a regular Al-O bond near the interface of Al2O3 on GaN(0001), 1.6 Å into the amorphous Al2O3 from interface 1, the Ga face, (0001), of GaN against Al2O3, total charge 0, reaction: among the atoms of Al-O + HF, a step that breaks O-Al, Al-O and O-Al and forms Ga-O, O-Al, O-Al, O-Al, Al-O and Al-F
functional: HSE06
remark: one path at one site in one model; a more direct path may be much lower; not checked against measurements
saddle-point energy relative to the neutral site and HF at infinite separation: 1.41 eV

H2O impurity (one molecule, intact or as two OH) in amorphous 1:1:4 In-Ga-Zn oxide, at a site beside a void where it rests at charge 0 as two hydroxyls, with O bonded to Zn at 2.06 Å, Zn at 2.14 Å, In at 2.20 Å, and O bonded to Zn at 2.06 Å, In at 2.20 Å, Fermi level at the conduction band minimum, against water vapour
functional: r2SCAN
remark: a learned potential made the glass; not checked against measurements, and a related check on crystals missed; without dispersion; one site in one model
E_f (q = 0): -1.44 eV

the gas-phase reaction Al(N(CH3)2)Cl2 → AlHCl2 + CH3NCH2
functional: rev-vdW-DF2//PBE0-D3(BJ)
remark: the same calculation in ωB97M-V missed its lab check on main-group barriers; the saddle lies below the separated products
one-step enthalpy of activation, 298 K: 144.0 kJ mol⁻¹

Al0.67Sc0.33N (wurtzite), Y content 4.17% of cation sites, stress-free, Al30Sc16Y2N48 SQS supercell, one configuration
functional: r2SCAN+rVV10
ε_⊥^S (static, E ⊥ c): 9.75
static dielectric constant along c at fixed strain: 13.58

gaseous TiBr4
functional: PBE0-D3(BJ)
μ_D: 0.00 D
ε_HOMO: -8.73 eV
calculated ΔE_HOMO-LUMO: 5.10 eV
vibrational zero-point energy: 11.0 kJ mol⁻¹
standard entropy S° at 298 K: 387 J/(mol K)

Ru (P63/mmc), cleavage on the (10-11) plane
functional: r2SCAN
remark: this method missed its lab check; leaves out plastic flow and lattice trapping
minimum Griffith mode-I fracture toughness over crack-front directions: 1.84 MPa m^0.5
Griffith fracture toughness K_Ic (max. over crack front orientations): 1.87 MPa m^0.5

an adlayer of atomic Si on Ni(111), 0.85 nm² cell
functional: RPBE//rev-vdW-DF2
remark: not checked against measurements; lies above a mixture of thinner and denser layers in rev-vdW-DF2
adsorbate formation energy averaged over the layer, 4.7 nm⁻², with chemical potentials set by SiH4(g) and H2(g): -0.57 eV
adsorbate formation energy averaged over the layer, 7.1 nm⁻², with chemical potentials set by SiH4(g) and H2(g): -0.57 eV
adsorbate formation energy averaged over the layer, 9.4 nm⁻², with chemical potentials set by SiH4(g) and H2(g): -0.61 eV

O⁻ + IrOI2⁺ ion-pair channel of gas-phase IrO2I2 under electron impact
functional: ωB97M-V//ωB97X-D3(BJ)
remark: not checked against measurements; a ground state's spin is unsure
0 K thermochemical threshold energy: 10.83 eV

diamond cubic Si (Fd-3m), C-F pair (C_i–F_i), charge 0, Cs symmetry, local vibrational mode: the 3rd highest of 3, mainly a stretch of Si-F
functional: r2SCAN
mode kinetic energy fraction on the defect F: 0.61
fraction of the mode's kinetic energy on a Si atom 1.65 Å from the defect's F atom: 0.35
mode kinetic energy fraction on the defect C: 0.03
angle between ⟨110⟩ and the displacement of the defect F atom: 11 deg

5-atom Pt cluster on bare Ta-terminated θ-TaN(0001), most stable horizontal arrangement
functional: PBEsol
r_min(Pt-Pt) within the cluster: 2.84 Å
shortest interatomic distance to Ta in the surface: 2.53 Å
net atomic charge summed over the cluster, Bader method: -4.11 e
Σm_Hirshfeld over the cluster atoms (spin only): 0.0 Bohr magnetons
cluster/support interaction energy with the isolated cluster kept at its adsorbed geometry (positive for attraction): 29.73 eV

gas-phase reaction Si(CH3)2(N(CH3)2)2 + cyclo[OSiH2OSiH2OSiH2] → Si(CH3)2(N(CH3)2)(OSiH2OSiH2OSiH2N(CH3)2), second reactant: a molecular model of a siloxane ring of three Si; surface modeled: silica
functional: ωB97X-D3(BJ)
Δ‡S at 298 K and 1 bar (singlet PES, referenced to separated reactants): -245.6 J/(mol K)
ZPE contribution to ΔH‡ relative to the separated reactants on the singlet surface: 17.1 kJ mol⁻¹

a free-standing (011) film of 8 cation layers cut from polar orthorhombic (Pca21) Hf0.5Zr0.5O2, polar axis c, Hf and Zr in alternate planes, with 4 H2O taken up on each face and 1 × (H⁺ taken off on the positive face and H⁺ added on the negative face) per 37 Å² cell
functional: r2SCAN+rVV10
remark: not checked against measurements
average Bader charge per cation in cation layer 1 from the P+ surface: 2.66 e
average Bader charge per cation in cation layer 2 from the P+ surface: 2.68 e
average Bader charge per cation in cation layer 3 from the P+ surface: 2.67 e
average Bader charge per cation in cation layer 4 from the P+ surface: 2.67 e
average Bader charge per cation in cation layer 5 from the P+ surface: 2.67 e
average Bader charge per cation in cation layer 6 from the P+ surface: 2.67 e

self-trapped holes (a peroxide at charge +2) in amorphous In-Zn oxide (In:Zn = 1:2), on atoms within a few Å of an O site at the top of the valence band, originally bonded to Zn at 1.91 Å, Zn at 2.00 Å, In at 2.11 Å, Zn at 2.40 Å
functional: r2SCAN
remark: a learned potential made the glass; not checked against measurements, and a related check on crystals missed; one site in one model; the holes would rather be in the valence band
(0/+2) defect level below the bottom of the conduction band: 1.04 eV
(0/+2) defect level above the top of the valence band: -0.14 eV

bare amorphous HfO2, inhibitor layer of (dimethylamino)trimethylsilane (bound by SiMe3(NMe2) → SiC3H9* + C2H6N*), 1.19 nm² cell
functional: ωB97M-V//r2SCAN+rVV10
remark: r2SCAN+rVV10 missed its lab check on layers' densities and losses; one more molecule would fit; one patch of a glass that a learned potential made; sensitive to the site
θ_sat, until sites run out or further molecules gain over 0.8 eV less than the first: 0.8 molecules per nm²

CH2C(O)CHC(CH2)O* → CH2C(O)CHC(CH)O* + H* on Co(0001)
functional: harmonic transition-state theory on optB88-vdW//rev-vdW-DF2
remark: the same calculation in rev-vdW-DF2 missed its lab check on barriers
log10 of the forward rate constant in s⁻¹ at 200 °C: 5.5
log10 of the forward rate constant in s⁻¹ at 300 °C: 6.9
log10 of the forward rate constant in s⁻¹ at 400 °C: 7.8
log10 of the backward rate constant in site⁻¹ s⁻¹ at 300 °C and unit coverages: 8.5

Pt(111)/wz-AlN(0001)/Pt(111) heterostructure under short-circuit conditions, monodomain ferroelectric 6 cation layers thick, fcc Pt constrained to its in-plane lattice, abrupt interfaces
functional: LDA on r2SCAN+rVV10 geometries
remark: the same calculation in r2SCAN+rVV10 missed its lab check; the film is so thin that its interfaces distort its middle; an electrode reconstructed; includes any change in the interface's bonding
ΔΦ_B for electrons (P away from electrode − P toward electrode): 0.02 eV

amorphous phase of In-Ga-Zn-O with 1:1:2 cation stoichiometry, Zn atom (bonded to 4 O; 3.26 Å from the defect) at an O vacancy (charge +2; the missing O was bonded to 2 In and 2 Zn; nearest metals In at 2.0 Å, Zn at 2.4 Å, In at 2.5 Å, Zn at 3.2 Å and Zn at 3.3 Å)
functional: r2SCAN
remark: not checked against measurements; a learned potential made the glass; includes a lasting rearrangement of the glass; without the cell's charged background, about 0.2 eV higher per unit of positive charge; with the core hole its sign may differ
initial-state ΔBE(Zn 1s) vs. the Zn mean in the defect-free film: 0.05 eV
initial-state chemical shift of the Zn 1s XPS binding energy from the same atom's defect-free value: -0.14 eV

the gas-phase dissociative ionization e⁻ + AlH3(py) → AlH2(py)⁺ + H + 2 e⁻, py: pyridine
functional: CCSD(T)//ωB97X-D3(BJ)
remark: not checked against measurements
0 K thermochemical threshold energy: 8.65 eV

gas-phase reaction Ta(NtBu)H(NEt2)2 → Ta(NtBu)(NEt2) + HNEt2
functional: r2SCAN-D4//PBE0-D3(BJ)
remark: not checked against measurements; the saddle lies below the separated products
Δ‡H at 298 K (one step): 239.1 kJ mol⁻¹

4H-SiC, Ge-vacancy pair (Ge_Si–V_C), 4H polytype, charge -1, spin 1/2, on the hexagonal site of C and the hexagonal site of Si, about C1 symmetry, nucleus: C with 4 Si at 1.87 to 1.89 Å, 4.81 Å from the atom with the most spin
functional: HSE06
¹³C isotropic hyperfine parameter a_iso: 21.4 MHz
anisotropic ¹³C HFC A_aniso (A∥ = A_iso + 2A_aniso): 3.13 MHz
local spin population from Voronoi analysis: 0.033 electrons
spin-up minus spin-down s occupation in the atom's PAW sphere: 0.003 electrons
net p-electron spin within the atom's projector augmented-wave sphere: 0.016 electrons

an extra Al atom in amorphous Al2SiO5, Fermi level at mid-gap
functional: DD-PBE0 on r2SCAN geometries
remark: not checked against measurements; a learned potential made the glass
most stable charge state: 3 e

wurtzite CdSe, Cl interstitial
functional: r2SCAN+rVV10 with HSE06 band edges
remark: a lower state may be missing; a further charge may be stable; the guest may have taken a host atom's site
most positive stable charge: 1 e

gaseous In(NMe3), name: (trimethylamine)indium
functional: ωB97M-V//ωB97X-D3(BJ)
remark: more diffuse functions might bind the anion more; the ion is at best metastable
In 5p character of the added electron's orbital in the geometry-optimised anion: 98 %
RMS radius of the excess-electron orbital in the relaxed anion: 3.0 Å

neutral P atom interacting with a neutral Cd atom in vacuum, lowest state identified, atoms colliding head-on, vs. initial relative kinetic energy
functional: scalar-relativistic MP2
remark: not checked against measurements
closest-approach distance at 1 eV: 2.069 Å
closest-approach distance at 3 eV: 1.836 Å
closest-approach distance at 10 eV: 1.566 Å
closest-approach distance at 30 eV: 1.301 Å
closest-approach distance at 100 eV: 1.020 Å
closest-approach distance at 300 eV: 0.793 Å

La2Rh7 (R-3m), r2SCAN structure
functional: LAK + Boltzmann transport with a constant mean free path
remark: not checked against measurements
transverse ordinary magnetoresistance Δρ/ρ_0 (three-axis mean, B × mean free path = 100 T·nm): 5.9 %
transverse ordinary magnetoresistance Δρ/ρ_0 (three-axis mean, B × mean free path = 1000 T·nm): 87 %
longitudinal orbital magnetoresistance Δρ/ρ at Bℓ = 100 T nm, averaged over three axes: 3.1 %
longitudinal orbital magnetoresistance Δρ/ρ at Bℓ = 1000 T nm, averaged over three axes: 34 %

polar orthorhombic (Pca21) HfO2 with Mg on 3.12% of the cation sites and compensating vacancies on 1.56% of the O sites, (111) film at +2% biaxial strain, one quasi-random Hf31MgO63 cell, uniform polarization reversal through the tetragonal structure
functional: PBEsol
remark: not checked against measurements; the tetragonal structure is distorted
ΔE_sw (switching barrier): 46.5 meV per formula unit
energy of the switched state referenced to the as-built state, dopants staying on the same sites: 5.7 meV per formula unit
P_s along c (ΔP/2): 45.5 μC/cm2

stepped Rh(211) with one Rh atom at a depth of 2.2 Å replaced by Cu
functional: BEEF-vdW on rescaled rev-vdW-DF2 geometries
remark: the same calculation in rev-vdW-DF2 missed its lab check on pure metals
substitution energy E_sub (Cu on the Rh site, elemental solid reference states): 0.10 eV
E_seg (vs. equivalent site 4.5 Å deep, negative when this site is preferred): -0.26 eV

thermal ALD of RhAl on Al/Rh-terminated RhAl(110) from Rh(C2H4)2Cp, then AlI3, then H2, doses: 10 Pa for 2 s then 100 Pa for 10 s then 100 Pa for 10 s, with 5 s purges
functional: a mean-field microkinetic model on rev-vdW-DF2 (worse than guessing on published processes)
remark: this model missed its lab check; the model has no sink for the precursor's carbon, so any that stays limits growth; the precursor may go on decomposing, so the real window may end far lower; the film may be impure; by-products leave only because the model's crowding weakens their binding
ALD window lower temperature limit, 50–400 °C scan: 150 °C

the reaction SiBrCl3* → SiCl3* + Br* on Si-terminated Mo5Si3(110)
functional: RPBE//rev-vdW-DF2
remark: DFT didn't follow the whole path
transition-state level on the energy profile, with the gas-phase reactant as zero: 1.02 eV

an intermediate of the gas-phase protolysis TaBr5 + N2H4 → Ta(NH2NH)Br4 + HBr, singlet, whose only reacting bonds are the old H-N and the new Ta-N
functional: ωB97X-D3(BJ)
distance between the H and Br atoms that become bonded in the reaction: 2.13 Å
Mayer bond order for the hydrogen–bromine bond established in the course of the reaction: 0.28

bare C54-phase TiSi2(001), reaction Hf(NO3)4 → HfN3O10* + NO2* (in which further bonds part too), in-plane cell area 1.57 nm², pressure of the gas 10 Pa
functional: transition-state theory on r2SCAN+rVV10
remark: this method missed its lab check on sticking probabilities; a lower, reacted state exists; an upper limit; no saddle was found; the slab has a lower form
log10 of the reaction probability at 250 °C: 0.0

Ir grown by thermal ALD on Ir(111) from alternating pulses of (EtCp)Ir(CO)2 and H2O2, doses: 10 Pa for 2 s then 100 Pa for 10 s, with 5 s purges
functional: a mean-field microkinetic model on RPBE//rev-vdW-DF2 (worse than guessing on published processes)
remark: this model missed its lab check; the precursor already loosens a ligand as it lands; the model has no sink for the precursor's carbon, so any that stays limits growth; etching, with solid C favoured; that may be false, as this functional puts deposition too far uphill; not yet steady; etching may be this functional's error
net Ir gain per ALD cycle at a substrate temperature of 100 °C: -0.36 atoms/nm²